Task: estimate the vdW-DF2 result for Mn7SiO12 (I4_1/acd, No. 142).
Answer: spin moment per Mn atom 3.93 μ_B